Simulation summary

At the PBE+D3(BJ) level, ordered AlSe₀.₇₅S₀.₂₅ (P3m1) ((0001) biaxial strain, ε = +1.6%) shows a mean electron mass of 0.46 electron masses. According to DFT (LDA), ordered Mg₀.₄Zn₀.₆O (Imm2) (+1% biaxial strain parallel to (001), zero out-of-plane strain) has a mean electron mass of 0.24 electron masses. According to DFT-PBE, Mg1 O6 Sn2 Zn1 (R3) (+3% biaxial strain parallel to (112̄0), zero out-of-plane strain) has a mean electron mass of 0.21 electron masses. According to GFN1-xTB (tight binding), ordered WS₀.₇₅Se₁.₂₅ (Cm) ((100) biaxial strain, ε = -0.75%) (remark: doubtful) has a mean electron mass of 0.57 electron masses. According to mBJ, bixbyite Al₂O₃ (Ia3̄) has a mean electron mass of 0.42 electron masses. According to DFT-PBEsol, O5 Pb1 S2 (P2₁/c) (remark: doubtful) has a mean electron mass of 1.57 electron masses. According to DFT-PBE, Al1 Ga3 In2 N6 (Cm) has a mean electron mass of 0.12 electron masses. At the PW91 level, cubic CsPbF₃ shows a mean electron mass of 0.45 electron masses. According to SCAN, As1 Nb2 O10 Ta1 (Pm) (-3% [010] uniaxial strain) has a mean electron mass of 0.76 electron masses. According to DFT-r2SCAN, Cd1 O6 Si2 Zn1 (R3) ((0001) biaxial strain, ε = +1.5%) has a mean electron mass of 0.33 electron masses. At the DFT-PBEsol level, valentinite (Sb₂O₃) ((001) biaxial strain, ε = +4.5%) shows a mean electron mass of 0.57 electron masses. According to DFT-r2SCAN, a 2D sheet of Ge1 Sb4 Se8 Sn1 has a mean electron mass of 0.13 electron masses. At the DFT-r2SCAN level, monoclinic Ag₂CO₃ (-2.4% [010] uniaxial strain) shows a mean electron mass of 0.76 electron masses. At the PBE+D3 level, SnSi4C5 (R3m) (+1% biaxial strain in the (0001) plane) shows a mean electron mass of 0.37 electron masses. At the DFT-PBE level, KBiHf2O6 (Amm2) (remark: doubtful) shows a mean electron mass of 1.11 electron masses. According to DFT-r2SCAN, KSn2Cl5 (I4/mcm) (at 1 GPa) (remark: doubtful) has a mean electron mass of 0.48 electron masses. According to DFT (LDA), InGaSSe (P-6m2) has a mean electron mass of 0.10 electron masses. According to DFT (LDA), Al1 N4 Sc2 Y1 (Cm) ((100) biaxial strain, ε = +0.75%) (remark: doubtful: the gap is so narrow that the bands may be inverted) has a mean electron mass of 0.26 electron masses. At the DFT-r2SCAN level, Sn2ScTaO6 (Fm-3m) (at 20 GPa) shows a mean electron mass of 0.25 electron masses. At the DFT-PBE level, Al2 Ga1 N4 Y1 (Cmmm) ((010) biaxial strain, ε = +1.5%) shows a mean electron mass of 0.20 electron masses. At the PBE+D3 level, O2 Si1 (C2/c) ((001) biaxial strain, ε = -1.5%) shows a mean electron mass of 0.52 electron masses. Experiment gives O2 Si1 (amorphous) an electron mass of 0.5 m_e (film, tunnelling effective mass, thermally grown thin oxide, Fowler-Nordheim tunnelling). According to PBEsol+D3(BJ), zinc-blende AlP (F-43m) has a mean electron mass of 0.31 electron masses. At the DFT-r2SCAN level, anatase TiO₂ (I4₁/amd) ((100) biaxial strain, ε = -2%) shows a mean electron mass of 0.60 electron masses. Experimentally, unstrained TiO2 (anatase, I41/amd) has an electron mass of 1 m_e (approximate). At the optB88-vdW level, Pb8S3Se5 (Pm) (-1.6% biaxial strain in the (001) plane) (remark: doubtful) shows a mean electron mass of 0.19 electron masses.